Simulation summary

With PBEsol, we obtain for the (100) surface of Ag2Cu7 [C2/m] (10.4 Å film) a γ_surf of 1.53 J m⁻².
With r²SCAN+SOC, we obtain for Rh₂AgSi (1 1 0) [No. 123] (thickness t = 4.0 Å) (remark: doubtful: it includes the strain energy of another functional's geometry) a γ_surf of 1.69 J m⁻².
Calculations on half-Heusler lithium magnesium nitride (1 1 0) (thickness t = 5.3 Å) with PBEsol yield a γ_surf of 1.49 J m⁻².
With rev-vdW-DF2, we obtain for the (001) surface of HfTi4N4 [I4/m] (4.2 Å film) (remark: doubtful: it includes the strain energy of another functional's geometry) a γ_surf of 1.79 J m⁻².
With HISS, we obtain for the (010) surface of Pb2HgS2I2 [C2/m] (6.6 Å film) (remark: doubtful: it includes the strain energy of another functional's geometry) a γ_surf of 0.26 J m⁻².
With rMS-RPBEl, we obtain for CsHg₂GaTe₄ (0 0 1) [No. 23] (thickness t = 4.7 Å) (remark: doubtful: it includes the strain energy of another functional's geometry) a γ_surf of 0.02 J m⁻².
Calculations on the (110) surface of MgRuIrSn [F-43m] (6.7 Å film) with r²SCAN yield a γ_surf of 1.82 J m⁻².
Calculations on the (110) surface of TiCu2Ga [Fm-3m] (6.3 Å film) with HSE06 (remark: doubtful: it includes the strain energy of another functional's geometry) yield a γ_surf of 1.78 J m⁻².